{"compound": "ZrWTiN2 (zirconium tungsten titanium nitride)", "space_group": "Cc", "method": "MACE-MPA-0 (machine-learned potential)", "bulk modulus B [GPa]": 225}
{"compound": "Sr4CdS5 (strontium cadmium sulfide)", "space_group": "I4/mmm", "method": "HSE", "bulk modulus B [GPa]": 54}